Computed values

Q: What does r2SCAN-D4//ωB97X-D3(BJ) give for the protolytic elimination of HCl from WH2(O)Cl2 + H2 to form WH3(O)Cl in the gas phase (remark: the same calculation in ωB97M-V missed its lab check on transition metals' reaction enthalpies)?
A: The enthalpy of reaction at 298 K is 103.4 kJ/mol.

Task: estimate the CCSD(T)//ωB97X-D3(BJ) result for the protolytic elimination of HBr from SiBrI3 + HI to form SiI4 in the gas phase.
Answer: enthalpy of reaction at 298 K 6.8 kJ/mol

Task: estimate the rev-vdW-DF2 result for H2O adsorbed on a (321) molybdenum surface already carrying 1.8 acetylacetonate groups per square nanometer (1.67 nm² cell, acac: acetylacetonate) (remark: this method missed its lab check on clean surfaces; the layer has a lower arrangement that the search missed; the clean surface's cell may differ in width).
Answer: change in adsorption energy relative to the clean surface (positive = weaker binding) 0.02 eV

Task: estimate the HSE06 hybrid DFT result for one N atom replacing one O atom in amorphous Ga-Zn oxide (Ga:Zn atomic ratio 5:1) (at an O site originally bonded to Ga at 1.81 Å, Ga at 1.92 Å, Zn at 2.02 Å) (remark: a learned potential made the glass; not checked against measurements, and a related check on crystals missed; one site in one model).
Answer: transition level ε(+1/-1) measured from the VBM 1.88 eV